The reaction Ru(tmm)(CO)3 → Ru(tmm)(CO)2* + CO (Ru(tmm)(CO)3 = tricarbonyl(trimethylenemethane)ruthenium) at a full inhibitor layer of bis(dimethylamino)dimethylsilane (bound by SiMe2(NMe2)2 + H* → SiC4H12N* + C2H7N; 1.7 per nm²) on amorphous HfO2 with 6.7 OH per nm² (1.19 nm² cell, gas at 10 Pa) was studied in transition-state theory on r2SCAN+rVV10 (remark: not checked against measurements; one patch of a glass that a learned potential made; with estimated vibrations), where its log10 of the net rate per site in s⁻¹, ignoring competing reactions (150 °C) equals -18.9, its log10 of the net rate per site in s⁻¹, ignoring competing reactions (250 °C) equals -15.4 and its log10 of the net rate per site in s⁻¹, ignoring competing reactions (350 °C) equals -13.0.
Within PBE0-D3(BJ)/SMD//B3LYP-D4, the aqueous cleavage of the Si-O bond of Si(OH)3-OCH3 (a cluster model of deposited SiO2) by F⁻ (plus 3 explicit H2O, etchant conc. 1 M, proceeding associatively) (remark: this method missed its lab check; the change with temperature is unreliable) is found to have a log10 of the Eyring rate per bond in s⁻¹ (80 °C, 1 mol/L of etchant) of 0.9.
Within rev-vdW-DF2//r2SCAN+rVV10, HNMe2 adsorbed on Si(111), with one H on each top Si atom (coverage 0.87 per nm², intact) (remark: not checked against measurements) is found to have an adsorption energy (negative if bound) of -0.27 eV.
A free-standing 0.92 nm diameter [100] nanowire of Al3Sc [Pm-3m] (16 atoms per repeat, as Al12Sc4) was studied in r²SCAN, where its density of states at the Fermi level equals 0.329 states/(eV atom).
the NiSi2 (100) surface [Fm-3m, No. 225] (outer planes as cut: Ni/Si2/Ni/Si2 at depths of 0.0/1.4/2.7/4.1 Å) was studied in optB88-vdW//rev-vdW-DF2 (remark: not checked against measurements), where its work function equals 4.51 eV. In experiments on NiSi2 (Fm-3m), the work function is 5.03 eV.
Within r²SCAN, an O atom (bonded to 1 In and 3 Zn; 3.72 Å from the defect) at interstitial H (charge -1; as a hydroxyl; nearest metals Zn at 2.4 Å, Zn at 2.4 Å, In at 2.5 Å, In at 2.6 Å and Zn at 3.4 Å) in amorphous indium zinc oxide with an atomic In:Zn ratio of 1:3 (remark: such values missed their lab check; a learned potential made the glass; it may ionize in a larger cell; metals trap two of the electrons, and in HSE06 such forms are almost never as stable as charge +1; the sign means little, as η is near 1) is found to have a quadrupole coupling C_Q of ¹⁷O of 1.36 MHz and a field-gradient asymmetry η of 0.98.
Within HSE06, Pd on Zr's site in ZrO2 [P42/nmc] (remark: a further charge may be stable) is found to have a highest stable charge of 6 e and a lowest stable charge of -4 e.
the reaction HCOOH* → CHOH* + O* on W(110) was studied in harmonic transition-state theory on optB88-vdW//rev-vdW-DF2 (remark: the same calculation in rev-vdW-DF2 missed its lab check on barriers), where its log10 of the forward rate constant in s⁻¹ (200 °C) equals 9.8, its log10 of the forward rate constant in s⁻¹ (300 °C) equals 10.4, its log10 of the forward rate constant in s⁻¹ (400 °C) equals 10.9, its log10 of the backward rate constant in s⁻¹ (300 °C, per site at unit coverages) equals -1.2 and its log10 of the reaction probability per collision from the gas (300 °C) equals 0.0.
The reaction Ru(PhEt)(Et-chd) → Ru(PhEt)* + Et-chd* (Ru(PhEt)(Et-chd) = (1-ethyl-1,4-cyclohexadiene)(ethylbenzene)ruthenium) on bare Ru(0001) surface (1.01 nm² of surface per supercell) was studied in r2SCAN+rVV10 (remark: this method missed its lab check on barriers; a higher saddle may lie on the way; crowded by its periodic images; the adsorbed molecule has a nearly broken bond), where its activation barrier (from the adsorbed state) equals 1.29 eV.
Within ωB97X-D3(BJ), gaseous InMe3(NH3) (name: amminetrimethylindium) is found to have a Hirshfeld charge on the In atom of 0.49 e, a Hirshfeld charge on each methyl ligand of -0.24 e and a Hirshfeld charge on the ammine ligand of 0.23 e.
the first intermediate in the aqueous oxidation of the Si-Ge bond of Si(OH)3-GeH3 (a cluster model of SiGe) by peracetic acid (3 further explicit waters, etchant at 1 mol/L, multistep oxidation; at this point: adduct) was studied in ωB97M-V/SMD//B3LYP-D4, where its Si-Ge Wiberg bond order (bond to the leaving group) equals 0.80, its intrinsic atomic orbital charge on the central Si equals 1.56 e and its intrinsic atomic orbital charge on the leaving Ge equals 0.11 e.
Within scalar-relativistic MP2, the isolated neutral Ne–S diatomic system (head-on impact, CM-frame energies, lowest electronic state obtained) (remark: not checked against measurements) is found to have a distance of closest approach (at 1000 eV) of 0.3581 Å and a distance of closest approach (at 3000 eV) of 0.2201 Å.
Within PBEsol on rescaled r2SCAN geometries, mode I cleavage on (100) in PbS [Fm-3m, No. 225] (cleaved between atomic layers 2.99 Å apart, each surface terminated by both Pb and S) (remark: not checked against measurements; may depend on the slab's thickness) is found to have a relaxed work of separation (both faces together, in the 1×1 cell) of 0.532 J/m².
An O atom (bonded to 2 Si at 1.62 to 1.63 Å with an angle of 123°; 2.0 Å into the amorphous SiO2 from the interface) in a stack of nitrided SiO2 on Si(001) was studied in HSE06 ΔSCF (remark: atoms' shifts narrowly missed their lab check; one small model of the interface), where its core-level O 1s binding-energy shift (relative to the mean line inside the amorphous SiO2) equals -0.18 eV.
The 13 non-hydroxyl O atoms (those within 4 Å of the defect) at interstitial H (charge +1; as a hydroxyl; nearest metals In at 2.5 Å, In at 2.6 Å, In at 2.7 Å, In at 2.7 Å and In at 2.7 Å) in amorphous In2O3 was studied in r²SCAN (remark: not checked against measurements; a learned potential made the glass; without the cell's charged background, about 0.2 eV higher per unit of positive charge), where its mean initial-state O 1s binding-energy shift (relative to the same atoms without the defect) equals 0.06 eV.
R-stacked 2L-MoSe2 halfway along the sliding coordinate connecting the AbA BcB and AbA CaC states (atomic planes listed from the bottom, A/B/C for anions and a/b/c for cations) was studied in optB86b-vdW (remark: not checked against measurements; sensitive to the choice of valence shells), where its energy relative to AbA BcB stacking equals 16.81 meV per unit cell and its interlayer spacing between the facing atomic planes equals 3.291 Å.
a Ti vacancy in a stack of monoclinic HfO2(010) between TiN(001) electrodes (interface 1, first electrode layer from the oxide, 5 nitrogen and 1 oxygen neighbours, N = 9.4×10¹³ cm⁻²) was studied in r²SCAN (remark: one site in one model; not checked against measurements), where its formation energy at the electrode's Fermi level (against hcp Ti) equals 4.27 eV.
Within HSE06 ΔSCF on r2SCAN+rVV10 geometries, a Si atom (in C4H13N2Si; bonded to H and 2 N, and to O of the surface) of the adsorbed product of the step O-H* + SiH(NMe2)3 → O-SiH(NMe2)2* + HNMe2 on a-SiO2 functionalized with OH at 4.1 groups/nm² (surface concentration Γ = 0.69 nm⁻²) (remark: not checked against measurements; one small patch, and a learned potential made the glass; the surface is metastable, as it has a lower form; the product may have lower forms) is found to have a core-level Si 2p3/2 binding-energy shift (relative to Si bonded to H and 3 N in gaseous SiH(NMe2)3) of 1.09 eV.
Within RPBE//rev-vdW-DF2, decomposition of surface-bound CH to atomic C and H on the silicon-terminated (110) facet of Mo5Si3 is found to have an activation barrier from the adsorbed reactant of 1.59 eV.
Within ωB97M(2)//PBE0-D3(BJ), the gas-phase reaction InH2(NiPr2) → InH + HNiPr2 (remark: not checked against measurements) is found to have an activation enthalpy at 298 K (one step) of 202.5 kJ/mol.
Within B2GP-PLYP-D3(BJ)//ωB97X-D3(BJ), the appearance of H⁺ from gaseous InHCl2 under electron impact (co-products: InCl2 + 2 e⁻) (remark: not checked against measurements) is found to have a thermochemical threshold energy at 0 K of 16.32 eV.
Within RPBE//r2SCAN+rVV10, the initially clean α-Al2O3(0001) surface after adsorption of 5.1 HBr molecules per nm² (periodic surface cell, 1.37 nm² in area) is found to have a shift of the vacuum level from the unmodified surface (against the potential deep in the slab) of 2.28 eV.
Within rev-vdW-DF2, SiH2F* on Si-terminated TiSi2(021) (C49 phase, cell with a < c < b) is found to have a net Bader charge on the adsorbate of -0.24 e, a work function change on adsorption (one adsorbate per 1.36 nm²) of -0.04 eV and a highest harmonic wavenumber of the adsorbate of 2175 cm-1.
HfCl4(ads) on TiN(111) with NH termination, one NH on every next nitrogen lattice site (non-dissociative adsorption, θ = 1.08 nm⁻²) was studied in vdW-DF2 (remark: not checked against measurements; an idealized termination), where its adsorption energy (negative if bound) equals -0.56 eV.